Simulation summary

scalar-relativistic r²SCAN gives the aluminum–iron neutral-atom pair in isolation (lowest-energy state found, separate α and β spatial orbitals) an expectation value of S² (0.15 Å apart) of 0.76, an expectation value of S² (0.2 Å apart) of 0.76, an expectation value of S² (0.25 Å apart) of 0.76, an expectation value of S² (0.3 Å apart) of 0.75, an expectation value of S² (0.35 Å apart) of 0.75 and an expectation value of S² (0.4 Å apart) of 0.76.
LAK on r²SCAN geometries predicts that ZnO (space group P63mc) doped with 1.2×10²¹ cm⁻³ Ga (2.78% of the Zn sublattice) (without spin-orbit coupling, periodic arrangement of neutral dopant atoms, undoped bulk r2SCAN cell dimensions) (remark: not checked against measurements) has a Fermi level above the conduction band edge of 1.181 eV.
ωB97M-V/C-PCM//B3LYP-D4 predicts that the aqueous cleavage of the Ge-Cl bond of Ge(OH)3-Cl by F⁻ (3 further explicit waters, etchant at 1 mol/L, associative path) (remark: this method missed its lab check; the change with temperature is unreliable) has a log10 of the Eyring rate per bond in s⁻¹ (80 °C, 1 mol/L of etchant) of 10.0.
transition-state theory on PBEsol with r²SCAN+rVV10's prefactor gives an isolated Cu adatom on Cu(111) with 0.25 ML of Ir substituted into the surface layer (remark: not checked against measurements; the added element's arrangement is assumed) a rate per path of hopping in the easiest direction (25 °C) of 2.9e+07 s⁻¹, a rate per path of hopping in the easiest direction (100 °C) of 2.9e+08 s⁻¹, a rate per path of hopping in the easiest direction (250 °C) of 3.9e+09 s⁻¹ and a rate per path of hopping in the easiest direction (400 °C) of 1.7e+10 s⁻¹.
transition-state theory with Eckart tunneling on PBE0-D3(BJ)//ωB97X-D3(BJ) gives the gas-phase abstraction Ru(EtCp)2 + OH → Ru(cyclo[C(CH2CH2)CHCHCHCH])(EtCp) + H2O (remark: not checked against measurements) a log10 of the rate constant in cm³ molecule⁻¹ s⁻¹ (100 °C, high-pressure limit) of -11.0, a log10 of the rate constant in cm³ molecule⁻¹ s⁻¹ (200 °C, high-pressure limit) of -11.4, a log10 of the rate constant in cm³ molecule⁻¹ s⁻¹ (300 °C, high-pressure limit) of -11.7 and a log10 of the rate constant in cm³ molecule⁻¹ s⁻¹ (400 °C, high-pressure limit) of -11.9.
r2SCAN gives an O atom (bonded to 2 Ga and 1 Zn; 3.90 Å from the defect) at interstitial H (charge +1; as a hydroxyl; nearest metals Zn at 2.4 Å, Zn at 2.4 Å, Zn at 2.5 Å, Ga at 2.6 Å and Ga at 2.7 Å) in amorphous Ga-Zn-O with Ga:Zn = 1:1 (remark: such values missed their lab check; a learned potential made the glass; includes a lasting rearrangement of the glass) a quadrupole coupling C_Q of ¹⁷O of 5.57 MHz and a field-gradient asymmetry η of 0.48.
PBEsol + Landauer transport predicts that the fcc Cu(111) / fcc Rh(111) junction (the lowest in energy of 3 small samples, listed from the bottom up, matched at 13:12 surface cells, strained by up to 1.1%, each crystal's close-packed rows turned from the last one's by 16°, with about 25% of the atoms exchanged at random between the two interfacial planes) (remark: the same calculation in r2SCAN missed its lab check on sharp joins of pure metals; the mixing is imposed, and needn't be stable) has a specific resistance of 0.648 fΩ m², a mean electron reflection probability (incident from the lower Cu) of 31.9 %, a mean electron reflection probability (incident from the upper Rh) of 66.1 % and a Landauer conductance per area of 0.7566 ×10¹⁵ S/m².
rev-vdW-DF2 predicts that the reaction Ti(cyclo[CCHCHCHCH])(Cp)* → Ti(Cp)* + cyclo[CCHCHCHCH]* on Si-terminated C49-TiSi2(021) (axes a < c < b) (remark: the surface itself rearranges) has a Ti-C distance in the transition state (breaking bond) of 2.66 Å, a magnitude of the transition state's imaginary frequency (rigid slab) of 53 cm-1, a net Bader charge on the adsorbate in the transition state of -0.31 e and a zero-point correction to the forward barrier of -0.07 eV.
r²SCAN ΔSCF on r²SCAN+rVV10 geometries gives an F atom (bonded to Mo; 2.7 Å above the adsorbate-free surface's top heavy atom) of intact adsorbed MoF6 on clean TiN(100) surface (areal coverage of 0.86 per square nanometer) (remark: its lab check passed, but had no case like this) a core-level F 1s binding energy (from the Fermi level, calibrated to one measured line) of 683.29 eV.
B2GP-PLYP-D3(BJ)//ωB97X-D3(BJ) predicts that the gas-phase dissociative electron attachment e⁻ + ZnMePh → ZnMe + Ph⁻ (remark: not checked against measurements) has a thermochemical threshold energy at 0 K of 2.52 eV.
PBEsol predicts that the band of the rock of NH2 bonded to Si (5 modes per cell) at the reacting site before the step N-H* + Hf(NMe2)4 → N-Hf(NMe2)3* + HNMe2 on β-Si3N4(0001) covered with NH2 (6.0 nm⁻²) and NH (6.0 nm⁻²) (cell area 1.5 nm²) (remark: not checked against measurements) has an infrared intensity (per cell, field normal to the surface) of 2.8 km/mol.
r2SCAN gives antipolar o-ZrO2 (Pbca) with 3.12% Pb cation substitution compensated by 1.56% vacancies on the O sublattice (fully relaxed, single Zr31PbO63 SQS) (remark: not checked against measurements) a shortest edge of the pseudocubic cell of 5.041 Å, a middle edge of the pseudocubic cell of 5.120 Å and a longest edge of the pseudocubic cell of 5.285 Å.